| Compound | Space group | Case | Functional | Remark | Result |
|---|---|---|---|---|---|
| low-density a-InGaZnO4 (ρ = 5.24 g/cm³) | - | O atom (bonded to 2 Ga and 1 Zn; 3.83 Å from the defect) at interstitial H (charge -1; as H on metal; nearest metals Zn at 1.6 Å, Zn at 1.8 Å, Zn at 3.3 Å, Ga at 3.4 Å and Ga at 3.7 Å) | r2SCAN | such values missed their lab check; a learned potential made the glass; usually not the lowest form at this charge | ¹⁷O QCC (C_Q) 4.45 MHz; quadrupolar asymmetry parameter η_Q 0.37 |
| magnesium–barium neutral-atom pair in isolation | - | lowest-energy electronic solution found, head-on encounter, energy as E_CM | scalar-relativistic r2SCAN | not checked against measurements | minimum interatomic separation R_min in a collision at 1000 eV 0.540 Å; minimum interatomic separation R_min in a collision at 3000 eV 0.3621 Å |
| quartz (O2Si) | P3221 | Tc substituting for Si, charge +2, spin 1/2, about C2 symmetry, nucleus: Si with 4 O at 1.58 to 1.74 Å, 3.28 Å from the atom with the most spin, mean of 2 alike | DD-PBE0 on HSE06 geometries | the isotropic part lacks core polarization | ²⁹Si Fermi contact term -2.20 MHz; anisotropic HF interaction constant b for ²⁹Si (defined by A∥ = a + 2b) -0.84 MHz |
| W cluster with 4 atoms on Cu(111) | - | prior to any reaction with the substrate | r2SCAN+rVV10 | this method missed its lab check; rests on an intact structure that is metastable against reacting with the surface | energy of the heaped or upright form less the flat-lying form 0.85 eV |